We ran r2SCAN on InAl3GaSb5 [Cm] and found that its onset of strong absorption (10 per μm) is 2.022 eV, its reflectance at 589 nm is 42.23 %, its refractive index at 589 nm is 4.603, its refractive index at 193 nm is 0.825 and its extinction coefficient at 193 nm is 2.270. When ZrMo2O8 [C2/c] is calculated with PBEsol (remark: doubtful: two programs disagree under PBEsol), the extinction coefficient at 193 nm is 1.272. We ran MACE-MPA-0 (machine-learned potential) on a neutral Zr-site vacancy in Zr2NbSi2 [P4/mbm] (30-site supercell, all Δμ = 0 relative to the elemental phases) and found that its defect formation energy is 4.03 eV. When Sc incorporated on the Hf sublattice in HfAsP [P4/nmm] (sublattice concentration 1/8) is calculated with r²SCAN+SOC (remark: doubtful: it includes the strain energy of another functional's geometry), the substitution energy is -0.10 eV. When a neutral As-site vacancy (site 3 of 4) in BeAs2 [P21/c] (48 atoms/cell) is calculated with r²SCAN+rVV10, the net spin moment of the cell is 1 μB and the largest spin moment on one atom is 0.250 μB. We ran r2SCAN on Ti5W3C4 [R3m] and found that its lattice constant a is 3.030 Å and its lattice constant c is 57.97 Å. When Na incorporated on the Ca sublattice in CaRuO4 [I41/amd] (sublattice concentration 1/6) is calculated with r²SCAN+rVV10, the calculated widest gap near the Fermi level is 0.939 eV and the calculated gap between filled and empty levels is 0.000 eV. When S incorporated on the Cl sublattice in Cs2SeF2Cl4 [I4/mmm] (sublattice concentration 1/16) is calculated with PBEsol, the net spin moment of the cell is 1 μB and the largest spin moment on one atom is 0.523 μB. We ran MACE-MPA-0 (machine-learned potential) on a neutral Se-site vacancy (site 4 of 4) in Pt4SSe4Te3 [Cm] (24-site supercell, all Δμ = 0 relative to the elemental phases) (remark: doubtful: it includes the strain energy of another functional's geometry) and found that its defect formation energy is 1.55 eV. When MgZn5O6 [C2/m] is calculated with MACE-MPA-0 (machine-learned potential), the lowest optical phonon at the zone centre (negative if imaginary) is 115.5 cm⁻¹. We ran PBEsol on a (001) film of CaZnSn (around 8 Å in thickness, indices relative to the ordered structure's axes, outermost Ca exchanged for La) and found that its calculated band gap is 0.00 eV. We ran HSE06 on a neutral Ni vacancy (site 2 of 3) in La4Ni3Sb8 [P-4m2] (30-atom cell, from the pure elements) (remark: doubtful: it includes the strain energy of another functional's geometry) and found that its defect formation energy is 0.45 eV.